When the aqueous In(OH)2(H2O)-NH2 + HCl reaction (In–N cleavage, InN cluster model) (microsolvated by 3 additional H2O, c(preassociated etchant) = 1 mol/L, entering ligand first adds to the metal center) is calculated with ωB97M-V/SMD//B3LYP-D4 (remark: this method missed its lab check; the change with temperature is unreliable; the metal has fewer neighbors than in many solids, so may react far more easily than its film; the metal may hold too few waters; ωB97M-V's barriers on metals are below measured ones), the Gibbs energy of activation at 80 °C taken as the largest increase from the reactants or any preceding minimum is 50.7 kJ/mol and the lg(k/s⁻¹) per bond from Eyring theory at 80 °C and c(preassociated etchant) = 1 mol/L is 5.4.

When one Sc atom on a free-standing octahedral (1T) PtS2 monolayer missing one S atom from the upper face and a nearest S atom from the lower face (where the adatom comes to rest) is calculated with r2SCAN+rVV10 (remark: this method missed its lab check), the atom–sheet distance, measured from the sheet's mid-plane is 1.32 Å.

When an additional silicon atom in the amorphous Ni50Zr50 matrix (geometry-optimized from the largest cavities, site average) is calculated with DFT-r2SCAN (remark: not checked against measurements; a learned potential made the glass), the E_sol (ref. bulk Si) is -1.28 eV and the E_sol at the saddle point of the easiest hop, referenced to bulk Si is -0.48 eV.

We ran r2SCAN+rVV10//rev-vdW-DF2 on the reaction Al(N(CH3)2)3Cl* → Al(N(CH3)2)3* + Cl* on Al-terminated Ni2Al3(10-11) (remark: the same calculation in rev-vdW-DF2 missed its lab check) and found that its reaction barrier measured from the adsorbed reactant is 0.90 eV.

We ran PBEsol on HSE06 geometries on a Co atom occupying an In lattice site (Co_{In}) in bixbyite In2O3 (charge -1, spin 3/2, on the In site with 6 O at a mean 2.19 Å, about C2 symmetry, nucleus: In with 6 O at 2.15 to 2.24 Å, 3.32 Å from the atom with the most spin, mean of 2 alike) and found that its Voronoi spin population of the atom is 0.001 electrons.

We ran HSE06-D3(BJ)//r2SCAN+rVV10 with a CCSD(T) cluster correction on the reaction O-SiMe2Cl* + H2O → O-SiMe2(OH)* + HCl (co-reactant's ligand exchange; following O-H* + SiMe2Cl2 → O-SiMe2Cl* + HCl; the grafted Si is bonded to one O of the surface) on α-cristobalite SiO2(101) surface with 4.9 single silanol groups/nm² (periodic cell with a 1.63 nm² cross section) (remark: not checked against measurements) and found that its adsorption energy prior to reaction (negative values indicate binding) is -0.70 eV, its reaction energy from separated reactants to separated products is -0.18 eV, its ΔE (separated reactants → adsorbed products, before desorption) is -0.59 eV and its energy required to desorb the gaseous product is 0.41 eV.

We ran LAK ΔSCF on r2SCAN geometries on the metal atom (of those within 4 Å) whose 1s level changes most at interstitial H (charge +1) in amorphous InZnO_x (In/Zn = 2/1) (remark: not checked against measurements; a learned potential made the glass; without the cell's charged background, about 0.2 eV higher per unit of positive charge; some sites include a lasting rearrangement of the glass) and found that its site-averaged In 3d CLS (18 In sites, site BE minus mean In BE in the defect-free film) is 0.08 eV, its In 3d BE shift vs. the defect-free film's In mean (lowest of 18 In sites) is -0.23 eV, its highest In 3d core-level shift among 18 In sites, relative to the mean In 3d binding energy of the defect-free film is 0.64 eV, its mean In 3d core-level binding-energy shift over the 11 sites bonded to 5 O (relative to the In mean in the defect-free film) is 0.14 eV and its mean In 3d core-level binding-energy shift over the 6 sites bonded to 6 O (relative to the In mean in the defect-free film) is -0.01 eV.

When a top Al atom (originally bonded to 5 F) carrying 2 py (py = pyridine) on amorphous AlF3 (a-AlF3) (lateral cell area of 1.39 nm²) is calculated with r2SCAN+rVV10 (remark: a state may be metastable; one site of one small amorphous model), the Bader charge of the Al atom is 2.62 e, the Σq_Bader over the ligands is 0.14 e, the outward displacement Δz of the aluminum atom is 0.04 Å, the shortest bond distance from the Al atom to the surface is 1.77 Å and the remaining surface coordination of the Al atom, ligands excluded is 4.